Computed values

When La4Th [R-3m, No. 166] is calculated with r2SCAN+rVV10, the volume per atom is 34.6 Å³ per atom.
When ordered In0.5Ga0.5S [R3m, No. 160] is calculated with rev-vdW-DF2, the volume per atom is 24.1 Å³ per atom.
When TiIn [P4/mmm, No. 123] is calculated with isotropic Eliashberg theory in PBEsol, the isotropic Eliashberg Tc is 0.0 K.
We ran r2SCAN on CaPt5P [P4/mmm] and found that its formation enthalpy is -0.65 eV/atom.
We ran r2SCAN on KReO4 [I41/a] and found that its ω_max(Γ) without LO-TO splitting is 998 cm⁻¹, its dominant Raman peak position (700–1400 cm⁻¹ window) is 996 cm⁻¹, its absolute Raman efficiency of the dominant line in the 700–1400 cm⁻¹ window is 157.9 10⁻⁹ per cm and steradian, its total Raman dS/dΩ (non-LO modes, 700–1400 cm⁻¹) is 213.2 10⁻⁹ per cm and steradian and its peak area of the strongest Raman mode in the 700–1400 cm⁻¹ region normalized to the area of the entire spectrum is 33 %.
When Rh4SnB2 [I4/mcm] is calculated with r2SCAN, the volume per atom is 13.8 Å³ per atom.
When Tl2MgBr4 [I4/mmm, No. 139] is calculated with DD-r2SCANH with spin-orbit coupling, the calculated band gap is 4.68 eV.
We ran r2SCAN on YRuPO [P4/nmm, No. 129] (wavelength: 633, thickness: 10) and found that its minimum ħω_p over polarizations is 0.61 eV, its 633 nm reflectivity is 40 %, its Q_LSP (−ε′/ε″) at 633 nm is 0.00, its L* value is 70, its color coordinate a* is -1 and its b* value is 0.00.